DFT results

Q: What does HSE06 + spin-orbit coupling give for holes in Zn(HSO4)2 (P21/c)?
A: The S (900 K, doping 1e+18 cm⁻³) is 786 μV/K, the S (900 K, doping 1e+19 cm⁻³) is 588 μV/K, the S (900 K, doping 1e+20 cm⁻³) is 391 μV/K and the S (900 K, doping 1e+21 cm⁻³) is 200 μV/K.

Task: estimate the HSE06 + spin-orbit coupling result for holes in CsLi2(OH)3 (P21/m) (remark: The holes are so heavy that they may hop rather than move in bands, which the calculation assumes).
Answer: S (900 K, doping 1e+18 cm⁻³) 882 μV/K, S (900 K, doping 1e+19 cm⁻³) 684 μV/K, S (900 K, doping 1e+20 cm⁻³) 486 μV/K and S (900 K, doping 1e+21 cm⁻³) 288 μV/K

Q: What does HSE06 + spin-orbit coupling give for n-type carriers in BaSi2P2 (P42mc, tetragonal)?
A: The S (900 K, doping 1e+18 cm⁻³) is -695 μV/K, the S (900 K, doping 1e+19 cm⁻³) is -498 μV/K, the S (900 K, doping 1e+20 cm⁻³) is -301 μV/K and the S (900 K, doping 1e+21 cm⁻³) is -114 μV/K.

Task: estimate the r²SCAN + spin-orbit coupling result for n-type carriers in dysprosium palladium antimonide DyPdSb (P63mc, hexagonal) (remark: The undoped crystal's own electrons and holes change the coefficient by 10 μV/K or more up to 10²¹ per cm³ at 300 K, up to 10²¹ at 600 K and up to 10²¹ at 900 K, and the second set's often at heavier doping and lower temperature too. Those values hang on the overlap, and on giving electrons and holes the same relaxation time. In the DFT code and without spin-orbit coupling, HSE06 gives these bands no gap).
Answer: S (900 K, doping 1e+18 cm⁻³) -4 μV/K, S (900 K, doping 1e+19 cm⁻³) -6 μV/K, S (900 K, doping 1e+20 cm⁻³) -20 μV/K and S (900 K, doping 1e+21 cm⁻³) -80 μV/K